Crystal & Symmetry & System & Functional & γ_surf [J/m2] \\
\hline
ZnLa5Te4 (310) & I4/m & ZnLa5Te4-terminated, with ZnLa5Te4 beneath & r²SCAN+rVV10 & 0.64 \\